Calculated properties

formula, space group, method, remark, formation energy [eV per atom]
ordered In0.25Ga0.5Al0.25Sb, I-4, MS-B86bl, -, -0.1
Li-Ca-Zr-Au compound LiCaZrAu, F-43m, PET-MAD-S 1.6 (machine-learned potential), -, -0.2
Ag2SbAlS4, I-4, BEEF-vdW, -, -0.5
ordered Ge0.625Sn0.375, R3m, HSE06, -, 0.1
M-type lutetium orthotantalate, C2/c, PBEsol, -, -3.3
Ta-W-Mo compound TaWMo4, P-3m1, optB88-vdW, -, -0.1
Au2GeSSe2, Cmc21, PBEsol, -, -0.1
La-Ir-In compound La4IrIn3, Pmm2, LDA, doubtful: it includes the strain energy of another functional's geometry, -0.5
Sr2Zn3NiSi4N2, C222, PBEsol, -, -0.5
NaAg3HfS4 (sodium silver hafnium sulfide), P-43m, MACE-MPA-0+D3(BJ) (machine-learned potential), -, -0.8
Zr6CN5, P-3m1, LDA, -, -2.0
ordered Sc0.4In0.2Al0.2Ga0.2N, Cm, r2SCAN, -, -1.1
Cr2Ta2C3 (chromium tantalum carbide), C2/m, LDA, doubtful: it includes the strain energy of another functional's geometry, -0.5
Ti2V2CN3, Imm2, rSCAN, doubtful: it includes the strain energy of another functional's geometry, -1.4
Cs2ScAlTe4 (cesium scandium aluminum telluride), C2, mBEEF, -, -1.2
Fe-Cu compound FeCu3, P4/mmm, PET-OMat-S (machine-learned potential), doubtful, 0.2